DFT results

According to HSE06 hybrid DFT, Fe on Ga's site next to Ge on Ga's site in β-Ga2O3 (C2/m) (charge 0, spin 2, on the Ga site with 4 O at a mean 1.84 Å and the Ga site with 6 O at a mean 2.00 Å, about C1 symmetry, nucleus: O with 3 Ga at 1.85 to 2.06 Å and 1 Fe at 2.09 Å, 2.09 Å from the atom with the most spin, mean of 2 alike) has a principal ¹⁷O hyperfine value (smallest in size) of -7.46 MHz, a principal ¹⁷O hyperfine value (middle in size) of -7.79 MHz, a principal ¹⁷O hyperfine value (largest in size) of -13.0 MHz and a core-polarization part of the isotropic ¹⁷O hyperfine coupling of 1.00 MHz.
According to r2SCAN+rVV10, P21/c HfO2 co-doped with 12.5% La on the cation sublattice and 6.25% F on the anion sublattice (stress-free, Hf28La4O60F4 SQS supercell, one configuration) (remark: not checked against measurements) has a calculated band gap (counting any defect levels) of 4.78 eV.
At the HSE06 hybrid DFT level, substitutional vanadium on the hafnium site in zircon-type HfSiO4 (q = -2, S = 3/2, approximately C_2v symmetry) shows a net spin on all the Hf atoms of 0.02 electrons, a net spin on all the O atoms of 0.23 electrons, a net spin on all the Si atoms of 0.02 electrons and a net spin on all the V atoms of 2.73 electrons.
According to RPBE//r2SCAN+rVV10, the ligand transfer F* + SiHCl(CH3)2 → Cl* + SiHF(CH3)2, which hands Cl to a top Ga atom (originally bonded to 3 N and 3 F) on GaN(0001) with 75 % F coverage relative to top-layer Ga (simulation cell with a 1.40 nm² cross-section parallel to the surface) (remark: not checked against measurements; the polar slab has an unscreened field) has an adsorption energy before reaction (negative if bound) of -0.21 eV, a reaction energy (from the separated reactants to the adsorbed products, before desorption) of -0.41 eV and a reaction energy (from the separated reactants to the separated products, in the surface's lowest form found) of -0.64 eV.
At the B3LYP-D4/C-PCM level, the first transition state in the aqueous cleavage of the Ge-N bond of GeF3-NHGe(OH)3 (a cluster model of the oxidised surface of a nitride of Ge) by HF (3 further explicit waters, etchant at 1 mol/L, associative path; at this point: Ge-O forms and H transfer) shows a Ge-N distance (bond to the leaving group) of 1.776 Å, a magnitude of the imaginary frequency of 70 cm-1, a Ge-O distance (forming bond) of 3.210 Å and an angle between the forming bond and the bond to the leaving group of 80 degrees.
At the dielectric-dependent range-separated hybrid r2SCAN level, Sc_S point defect in suspended monolayer 2H-MoS2 (remark: such values missed their lab check) shows a transition level above valence band (+1/0) of 0.83 eV, a transition level below conduction band (+1/0) of 1.92 eV, a transition level relative to the vacuum level (+1/0) of -5.82 eV, a transition level above valence band (0/-1) of 1.98 eV, a transition level below conduction band (0/-1) of 0.78 eV and a transition level relative to the vacuum level (0/-1) of -4.68 eV.
At the DD-PBE0 on HSE06 geometries level, the scandium–gallium complex (Sc_Mg–Ga_Mg) in MgO (charge -1, spin 1/2, about C2v symmetry, nucleus: O with 5 Mg at 2.03 to 2.13 Å and 1 Sc at 2.20 Å, 2.2 Å from the atom with the most spin, mean of 2 alike) shows an isotropic ¹⁷O hyperfine coupling a of -1.77 MHz, an axial ¹⁷O hyperfine coupling b (A∥ = a + 2b) of -4.69 MHz and a net spin on the atom (in its Voronoi cell) of 0.040 electrons.
At the HSE06 on r2SCAN geometries level, InAlP2 (P-4m2) with Si on 6.25% of the Al sites (6.8×10²⁰ cm⁻³) (ordered alloy, periodic array of neutral dopants, at the undoped r2SCAN lattice, no spin-orbit coupling) (remark: not checked against measurements; the sampled k-points may miss some valleys) shows a Fermi level above the conduction band edge (undoped host with as many electrons in jellium) of 0.309 eV.
At the HSE06-D3(BJ)//r2SCAN+rVV10 with a ωB97M-V cluster correction level, the reaction N-H* + SiH(NMe2)3 → N-SiH(NMe2)2* + HNMe2 (first ligand exchange) on low-cristobalite SiO2(101) carrying 4.9 NH2 per 100 Å² (calculated in a cell of 1.63 square nanometers) (remark: r2SCAN+rVV10 missed its lab check on barriers; the surface is metastable, as it has a lower form) shows an activation barrier (from the adsorbed state) of 1.63 eV, a transition-state energy (relative to the separated reactants) of 0.73 eV, a reverse barrier (from the adsorbed products) of 1.66 eV and an overall barrier (largest rise from any state to a later one, desorption included) of 1.63 eV.
According to r2SCAN with semicore states, a Zn atom (bonded to 4 O at 1.91 to 2.11 Å) in amorphous Ga-Zn mixed oxide with a molar Ga-to-Zn ratio of 1:5 (pristine, quenched model 7) (remark: such values missed their lab check; a learned potential made the glass) has a quadrupole coupling C_Q of ⁶⁷Zn of 39.5 MHz.
At the PBEsol on HSE06 geometries level, the nitrogen–aluminum complex (N_O–Al_Si) in zircon-type ZrSiO4 (charge +3, spin 1/2, about C1 symmetry, nucleus: Al with 4 O at 1.70 to 1.81 Å, part of the defect, 2.94 Å from the atom with the most spin) shows a quadrupole coupling eQVzz/h of ²⁷Al of -12.9 MHz and a net spin on the atom (in its Voronoi cell) of 0.001 electrons.
At the rev-vdW-DF2 level, the band of the Mo-Cl stretch of Cl bonded to Mo (mixed with the W-O stretch of O bonded to Mo and W; one mode per cell) at the reacting site after the step MoO2Cl2 → MoO2Cl* + Cl* on adsorbate-free (001) face of monoclinic-phase WO3 (cell covering 1.1 square nanometres) (remark: such values missed their lab check in r2SCAN+rVV10; the product may have lower forms) shows a harmonic wavenumber of 460 cm-1.
At the HSE06-D3//r2SCAN+rVV10 level, O2 on H-terminated Ge(110), all top-layer Ge dangling bonds capped by H (molecularly adsorbed at 0.74 per nm²) (remark: not checked against measurements; at best metastable, as a reacted form is lower in r2SCAN+rVV10) shows an adsorption energy (negative if bound) of -0.08 eV.
According to r2SCAN on HSE06 geometries, Na on Al's site in wurtzite AlN (P63mc) (charge +2, spin 1, about C3v symmetry, nucleus: N with 3 Al at 1.89 to 1.92 Å and 1 Na at 2.21 Å, with the most spin, mean of 3 alike) (remark: the ground state is unsure; may be spin-contaminated) has a quadrupole coupling eQVzz/h of ¹⁴N of 5.34 MHz and a net spin on the atom (in its Voronoi cell) of 0.735 electrons.
According to rev-vdW-DF2 on r2SCAN+rVV10 geometries, the reaction S-S + HBr → S-Br + H-S of one molecule with one S-S bond in GeS2 (amorphous) (at the bond giving the lowest saddle point located) (remark: barely checked against measurements; a learned potential made the glass; probably about 0.2 eV too low, to judge by coupled cluster on molecules) has an activation barrier (from the molecule's lowest state beside the bond) of 0.94 eV.
At the r2SCAN meta-GGA level, Cl diffusion along the coincidence interface of Mo(110) with Si-terminated 3C-SiC(111) (commensurate 6:5 interface supercell, rotated 19.5°, SiC strained 2.3%/0.2%) (remark: this method missed its lab check; an idealized interface) shows a migration barrier of the pair of substitutional Cl and a vacancy on Mo sites (along [-111]) of 2.78 eV, a migration barrier of the Cl interstitial or interstitialcy (along [-111]) of 1.57 eV and a migration barrier of the Cl interstitial or interstitialcy (along [1-12]) of 2.04 eV.